| Compound | Case | Theory | Remark | Mean Born dynamical charge of barium in the a direction [e] | Average Z*bb(Ba) [e] | Born effective charge along c averaged over all Ba ions [e] | Mean Born dynamical charge of titanium in the a direction [e] | Average Z*bb(Ti) [e] | Born effective charge along c averaged over all Ti ions [e] |
|---|---|---|---|---|---|---|---|---|---|
| perovskite BaTiO3 with 1 In for Ti and 1 Ta for Ti in 8 formula units | lowest arrangement found, stress-free, space group Cm, pseudocubic axes a ≤ b ≤ c | PBEsol on r2SCAN+rVV10 geometries | not checked against measurements | 2.78 | 2.78 | 2.84 | 6.03 | 6.03 | 5.50 |